crystal & case & functional & remark & result \\
\hline
wurtzite gallium nitride & Ga-site Co, charge state 0, S = 2, approximately Cs symmetry & PBEsol on HSE06 geometries & not a gapped ground state in this method & combined contribution of all cobalt atoms to the net spin magnetisation 2.74 electrons; combined contribution of all gallium atoms to the net spin magnetisation 0.15 electrons; combined contribution of all nitrogen atoms to the net spin magnetisation 1.11 electrons \\
monoclinic hafnium oxide & Hf-site Co, q = +2, S = 3/2, approximately C1 symmetry & r²SCAN on HSE06 geometries & a lower, rearranged state exists; the ground state is unsure & combined contribution of all cobalt atoms to the net spin magnetisation 0.97 electrons; combined contribution of all hafnium atoms to the net spin magnetisation -0.05 electrons; combined contribution of all oxygen atoms to the net spin magnetisation 2.07 electrons \\